When the Cl-loss channel forming GeCl₂(OAc)⁻ in DEA to gaseous GeCl₃(OAc) is calculated with PBE0-D3(BJ)//ωB97X-D3(BJ) (remark: not checked against measurements), the thermochemical reaction threshold ΔE(0 K) is 0.07 eV. When interstitial Co in amorphous SiO₂ (ensemble mean over amorphous models, lowest-energy site in each) is calculated with r2SCAN meta-GGA (remark: not checked against measurements; a learned potential made the glass; charge or spin leaves the guest in some cells; inside a band), the (2+/3+) level relative to the valence band maximum is -1.15 eV. We ran r2SCAN meta-GGA on interfacial P in the Ir(111)/Ta-TaN(0001) coincidence interface (Ta-terminated TaN, WC structure type) (minimum-energy site, areal solute density 1/1.02 nm⁻², commensurate 16:13 surface cells, θ = 13.9°, ε(TaN) = 2.7%, 2.7%) (remark: an idealized interface, with no sites tried inside the TaN) and found that its shortest P-Ir distance from the solute is 2.41 angstrom, its shortest P-Ta distance from the solute is 2.60 angstrom, its Bader charge of the P solute is -0.07 e and its V_Voronoi of the P solute is 13.3 Å³. When the H–C complex (Hᵢ–C_Si) in beta-Si₃N₄ (space group P6₃/m) (charge -1, atom: N with 2 Si at 1.62 Å, 1.8 Å from the defect) is calculated with r2SCAN ΔSCF (remark: such values missed their lab check), the N 1s XPS chemical shift vs. the equivalent site in the defect-free crystal is -3.13 eV, the N 1s BE shift referenced to the mean over N sites in the pristine host is -3.43 eV, the initial-state term of ΔEB(N 1s) (defective minus perfect crystal, same site) is -2.98 eV and the final-state contribution to the N 1s core-level shift relative to the same site in the perfect crystal is -0.15 eV. We ran HSE06 (relaxed in HSE06) on a substitutional chlorine impurity (Cl_O) in amorphous Ga₂O₃ (on a threefold-coordinated O site with Ga neighbors at 1.79, 1.86 and 1.98 Å in the pristine host) (remark: a learned potential made the glass; not checked against measurements; one site in one model; the ion has left its site, so it's more like an interstitial near a neutral vacancy; includes a lasting rearrangement of the glass) and found that its (−/+) level's depth below the conduction band minimum is 0.41 eV. When extra O atom at an interstitial site near the amorphous HfO₂/amorphous In₃GaZn₂O₈ interface (1.0 Å into the amorphous HfO2 from interface 1, bonded to 1 In + 2 O at charge +2, bonded to 1 Hf + 1 In + 1 Zn at charge -2) is calculated with HSE06 hybrid DFT (remark: one site in one model; one charge is only metastable; the glass itself may hold the carrier; this method missed its lab check), the +2/+1 trap level above the valence band edge of amorphous In₃GaZn₂O₈ is -0.47 eV, the depth of the (+2/+1) defect level below the conduction band edge of amorphous In₃GaZn₂O₈ is 2.74 eV, the +2/+1 trap level above the valence band edge of amorphous HfO₂ is -0.05 eV and the depth of the (+2/+1) defect level below the conduction band edge of amorphous HfO₂ is 5.60 eV. When a Ta interstitial in AlN (+5 charge state, 1 × 10²⁰ defects per cm³, excluding phonon scattering by free carriers) is calculated with r2SCAN + T-matrix and Boltzmann transport (remark: this method missed its lab check on dopants that give free carriers; the defect's scattering is probably a little low), the phonon thermal conductivity normal to the c-axis at 300 K is 72.6 W/(m·K) and the phonon thermal conductivity parallel to the c-axis at T = 300 K is 68.1 W/(m·K). We ran transition-state theory on r2SCAN+rVV10 on tetrakis(ethylmethylamido)hafnium adsorbed on a full inhibitor layer of (dimethylamino)trimethylsilane (bound by SiMe3(NMe2) + H* → SiC3H9* + C2H7N; 2.5 per nm²), less one molecule per cell, on OH-terminated amorphous HfO₂ (6.7 OH nm⁻²) (in-plane cell area 1.19 nm²) (remark: not checked against measurements; crowded by its periodic images; one patch of a glass that a learned potential made; with estimated vibrations) and found that its Arrhenius parameter Ea of molecular desorption at 250 °C is 1.10 eV, its log10(ν_des / s⁻¹) for desorption of the intact molecule at 250 °C is 20.4, its log10 k_des (k_des in s⁻¹) for desorption of the intact molecule at 150 °C is 7.4, its log10 k_des (k_des in s⁻¹) for desorption of the intact molecule at 250 °C is 9.9 and its log10 k_des (k_des in s⁻¹) for desorption of the intact molecule at 350 °C is 11.6. We ran ωB97M-V with measured sublimation enthalpies on the reaction 4 Zn(C2H5)2(g) + RuCl4(g) → Ru(s) + 4 Zn(C2H5)Cl(g) + 4 C2H4(g) + 2 H2(g) (remark: this method missed its lab check) and found that its reaction enthalpy at 298 K is -4.05 eV. When the aqueous cleavage of the Ge-H bond of GeH(GeH3)2-H (a cluster model of germanium) by HCl (3 further explicit waters, etchant at 1 mol/L, its parts already together, direct path with no adduct) is calculated with PBE0-D3(BJ)/SMD//B3LYP-D4 (remark: this method missed its lab check), the free energy of the pre-reaction complex with respect to the isolated reactants at 25 °C is 27.0 kJ/mol, the activation free energy ΔG‡ for Ge–H scission with Ge–Cl bond formation and 2 H transfers at 25 °C (referenced to infinitely separated reactants) is 112.7 kJ/mol and the product-complex free energy at 25 °C, referenced to the free reactants is 6.4 kJ/mol. We ran r2SCAN+rVV10 on the reaction O-[C3H9Si]* + MoO2Cl2 → O-MoOCl2(O[C3H9Si])* at a full inhibitor layer of (diethylamino)trimethylsilane (bound by SiMe3(NEt2) + H* → SiC3H9* + C4H11N; 2.7 per nm²) on OH-terminated amorphous Al₂O₃ (7.2 OH nm⁻²) (in-plane cell area 1.11 nm²) (remark: one patch of a glass that a learned potential made; the slab has a lower form) and found that its TS Si···O distance, shorter reacting contact is 1.90 angstrom, its longer active Si-O distance in the transition state is 1.95 angstrom and its TS bond length of the reacting Mo–O pair is 2.08 angstrom. When the vacancy–Si complex (v_N–Si_Ga) in GaN (μ_tot(q = +1) = 1 μB, μ_tot(q = 0) = 0 μB) is calculated with HISS (remark: the pair isn't bound at some charges; such values missed their lab check), the Franck–Condon shift dFC in charge state +1, from the geometry of charge state 0 is 1.10 eV, the S (q = +1, from the q = 0 geometry) is 47, the ħω_eff, charge state q = +1, along the +1/0 configuration coordinate is 21 meV, the Franck–Condon shift dFC in charge state 0, from the geometry of charge state +1 is 0.86 eV, the S (q = 0, from the q = +1 geometry) is 32 and the ħω_eff, charge state q = 0, along the +1/0 configuration coordinate is 24 meV. We ran ωB97M-V//ωB97X-D3(BJ) on gaseous RuHF (name: fluorohydridoruthenium) (remark: the singlet is spin-contaminated, so the true gap may differ much; a ground state's spin is unsure) and found that its relative electronic energy of the singlet (quintet = 0) is 0.45 eV. When dicobalt hexacarbonyl tert-butylacetylene adsorbed on Si(111), with one CH3 on each top Si atom (adsorbed without dissociation, 0.87/nm²) is calculated with r2SCAN+rVV10 (remark: not checked against measurements), the adsorption energy (negative if bound) is -0.72 eV. When the reaction O-H* + Hf(NMe2)4 → O-Hf(NMe2)3* + HNMe2 (first ligand exchange) on Si0.5Ge0.5(100), with OH on each dimer's Si and H on its Ge, on alternate sides of the row (in-plane supercell area 1.22 nm²) is calculated with r2SCAN+rVV10 (remark: one random arrangement of the alloy), the ZPE correction to the reaction energy, separated reactants → separated products is 0.04 eV. We ran LAK on r2SCAN geometries on an O atom (neighbours In at 2.03 Å (which has 4 O), In at 2.07 Å (5 O), In at 2.20 Å (6 O); 2.48 Å from the defect) at an O vacancy (charge +1; the missing O was bonded to 2 In and 1 Ga; nearest metals Ga at 1.8 Å, In at 2.1 Å, In at 2.7 Å, In at 2.9 Å and In at 3.7 Å) in a-In-Ga-O (cation ratio In:Ga = 3:1) (remark: a learned potential made the glass; this form is never the stable one in HSE06) and found that its integrated s spin density within the atom's PAW sphere is 0.003 electrons and its on-site p spin magnetisation within the PAW radius is 0.049 electrons. When oxygen interstitial defect in amorphous In-Ga-Zn oxide of metal composition In:Ga:Zn = 1:4:1 (at a site where it rests at charge 0 as a peroxide ion, with O bonded to Ga at 1.91 Å, Zn at 1.94 Å, and O bonded to Ga at 1.86 Å, In at 2.26 Å, Fermi level at the conduction band minimum, against ½O2) is calculated with r2SCAN meta-GGA (remark: a learned potential made the glass; not checked against measurements, and a related check on crystals missed; one site in one model; includes a lasting rearrangement of the glass), the defect formation energy, q = 0 is 0.90 eV. We ran LC-ωPBE-D3(BJ)/SMD//B3LYP-D4 on the aqueous cleavage of the Si-Si bond of SiH2(OH)-Si(OH)3 (a cluster model of silicon) by water (3 further explicit waters, in pure water, associative path) (remark: this method missed its lab check) and found that its product-complex free energy at 25 °C, referenced to the free reactants is -98.1 kJ/mol. When a (100)-oriented TiO₂/ZrO₂ superlattice in the rutile structure (2 and 1 cation planes in turn, stress-free, space group Pnn2, the ideal rutile cell's axes) is calculated with DFT (PBEsol) (remark: not checked against measurements; the rutile cell can't hold a distortion that may lower it; the cell is polar, so this may be a frozen ferroelectric's response; undoped rutile TiO2 comes out much too soft), the P_ionic from formal oxidation states is 24.7 μC/cm². We ran rev-vdW-DF2 on adsorbed MoOCl₄ + adsorbed H → adsorbed MoOCl₃ + adsorbed HCl on Si-terminated tetragonal MoSi₂(112) (remark: the surface itself rearranges; further bonds break past the saddle) and found that its molybdenum-chlorine distance in the activated complex (bond being broken) is 4.10 angstrom, its transition-state Cl–H distance for the bond being formed is 1.51 angstrom, its abs(ν_imag) at the TS, rigid slab is 795 cm^-1, its net adsorbate charge at the transition state from Bader analysis is -1.12 e and its change in forward activation energy on including zero-point energy is -0.12 eV. We ran PBE0-D3(BJ) on the gas-phase reaction TeMe(NiPr2) → TeMe + NiPr2 (remark: not checked against measurements; spin-orbit coupling is treated only roughly) and found that its DH_298 (bond dissociation enthalpy) is 161.1 kJ/mol and its molar reaction entropy Δ_rS_m at 298 K and 1 bar is 182 J/(mol K). We ran B3LYP-D4/C-PCM on the first transition state in the aqueous oxidation of the Si-Si bond of SiH2(OH)-SiH2OH (a cluster model of silicon) by peracetic acid (3 further explicit waters, etchant at 1 mol/L, multistep oxidation; at this point: Si-O forms and 2 H transfers) and found that its length of the Si–Si bond to the leaving group is 2.353 angstrom, its imag. freq. (abs. value) is 526 cm^-1, its r(Si–O, forming) is 2.061 angstrom and its angle between the incoming and leaving groups at the reaction center is 91 degrees. When a V atom occupying the molybdenum site next to adsorbed atomic hydrogen in a single 2H-MoTe₂ layer in vacuum is calculated with HSE06 hybrid DFT (remark: the same atoms are lower as another defect; such sites, shapes and spins missed their lab check), the nearest-neighbor V–H distance in charge state 0 is 1.71 angstrom, the Bader charge of the V atom in charge state 0 is 1.07 e, the nearest-neighbor H–V distance in charge state 0 is 1.71 angstrom, the Bader charge of the H atom in charge state 0 is -0.25 e, the nearest-neighbor V–Te distance in charge state -1 is 2.63 angstrom and the Bader charge of the V atom in charge state -1 is 1.09 e. When one Ge dopant at a first-layer Ir lattice site of the Ir(100) slab is calculated with BEEF-vdW on rescaled rev-vdW-DF2 geometries (remark: the same calculation in rev-vdW-DF2 missed its lab check on pure metals; the real surface reconstructs, unlike this one), the E_f(Ge_Ir) with respect to solid Ge and Ir is -1.14 eV and the energy of segregation from the corresponding site 3.8 Å deep to this site (negative if favorable) is -1.65 eV.